When the reaction O-H* + TiCl4 → O-TiCl3* + HCl (first ligand exchange) on GaAs(110), outermost Ga atoms each bonded to one OH, outermost As atoms each bonded to one H (1.35 nm² slab cell) is calculated with transition-state theory on ωB97M-V//r2SCAN+rVV10 (remark: r2SCAN+rVV10 missed its lab check on barriers; a lower path may exist), the log₁₀ of the first-order rate constant for reaction from the adsorbed state, in s⁻¹, at 100 °C is 5.0, the log₁₀ of the first-order rate constant for reaction from the adsorbed state, in s⁻¹, at 200 °C is 6.7, the log₁₀ of the first-order rate constant for reaction from the adsorbed state, in s⁻¹, at 300 °C is 7.8 and the log₁₀ of the first-order rate constant for reaction from the adsorbed state, in s⁻¹, at 400 °C is 8.6. We ran RPBE//rev-vdW-DF2 on the reaction Zr(N(CH3)2)3Cp(g) + 2 [AlI3]2(g) + 13/2 H2(g) → ZrAl3(s) + AlHI2(g) + 3 CH3NCH2(g) + 5/2 C2H4(g) + 10 HI(g) (remark: this method missed its lab check, putting depositions too far uphill) and found that its ΔE_elec of reaction is 13.22 eV, its reaction free energy at 200 °C with each gas at 1 bar is 7.21 eV, its reaction free energy at 300 °C with each gas at 1 bar is 6.08 eV and its reaction free energy at 400 °C with each gas at 1 bar is 4.96 eV. When the gas-phase protolysis Ir(EtCp)(CO)2 + HCOOH → Ir(HCOO)(CO)2 + EtCpH (EtCpH: 1-ethylcyclopentadiene) is calculated with r2SCAN-D4//ωB97X-D3(BJ) (remark: the same calculation in ωB97M-V missed its lab check on transition metals' reaction enthalpies), the molar reaction enthalpy ΔrH at T = 298 K is 54.1 kJ mol⁻¹. When the gas-phase protolysis Mo((CH3)3CN)2(N(CH3)2)2 + CH3CH(CH3)OH → Mo(CH3CH(CH3)O)((CH3)3CN)2(N(CH3)2) + HN(CH3)2 is calculated with ωB97X-D3(BJ), the S(products) − S(reactants) at 298 K and 1 bar is -26.0 J/(mol K) and the ZPE contribution to the enthalpy of reaction is 4.1 kJ mol⁻¹.